First-principles data

PbZn3S4 (P-43m) was studied in r²SCAN, where its lowest optical phonon at the zone centre (negative if imaginary) equals 57.80 cm⁻¹.
trigonal ZnBeMgSe3 (P3m1, No. 156) was studied in HSE, where its lowest optical phonon at the zone centre (negative if imaginary) equals 48.71 cm⁻¹.
trigonal Zn4Sn2SeTe5 (P3m1, No. 156) was studied in GGA-PBEsol, where its lowest optical phonon at the zone centre (negative if imaginary) equals 23.82 cm⁻¹.
GaNb2C MAX phase (P6_3/mmc, No. 194) (+2.4% biaxial strain in the (11-20) plane) was studied in PET-MAD-S 1.6 (machine-learned potential), where its lowest optical phonon at the zone centre (negative if imaginary) equals 71.74 cm⁻¹.